{"compound": "CaRh2Ga3", "space_group": "Cmcm", "method": "DFT-r2SCAN", "bare intraband plasma frequency ħω_p [eV]": 3.84, "lowest bare plasma energy over all polarisations [eV]": 3.36, "lowest-energy plasmon [eV]": 14.13, "quasi-static Q_LSPR (−ε1/ε2) at 633 nm": 0.35, "αs (opaque sample) [%]": 40, "visible light transmittance of a 10 nm film [%]": 36}
{"compound": "ZrSc6Se8", "space_group": "Fm-3m", "method": "DFT-r2SCAN", "dNN(Sc–Se) [angstrom]": 2.71, "dNN(Zr–Se) [angstrom]": 2.77}
{"compound": "IrRuMn2Ti2Si2", "space_group": "P-4m2", "method": "DFT-r2SCAN", "DOS at the Fermi level [per eV per atom]": 0.43}
{"compound": "CuHfSi2", "space_group": "P4/nmm", "method": "DFT-r2SCAN", "CIELAB lightness L*": 77, "colour parameter a*": 1, "color parameter b*": 2, "chroma (C*ab)": 2}